Calculated properties

Al2In4Te3Se3, two-dimensional crystal by PET-MAD-S 1.6 (machine-learned potential) → ΔE_mix vs. isostructural 2D In2TeSe and 2D Al2TeSe 5.777 meV atom⁻¹
AlInTeSe, two-dimensional crystal by GGA-PBEsol → ΔE_mix vs. isostructural 2D In2TeSe and 2D Al2TeSe -7.003 meV atom⁻¹